DFT results

(01-12) LiAu2 surface (R-3m, No. 166)
functional: r²SCAN+rVV10
surface energy: 1.02 J/m2

Ca2Y3Te4F2 (P-3m1, No. 164)
functional: r²SCAN+rVV10
volume: 25.2 Å³/atom